Calculated properties

compound  symmetry  method  on-site magnetic moment m_Sc [Bohr magnetons]  on-site magnetic moment m_Hf [Bohr magnetons]  on-site magnetic moment m_Co [Bohr magnetons]
ScHfCo2  P4/mmm  r2SCAN  -0.29  -0.27  1.24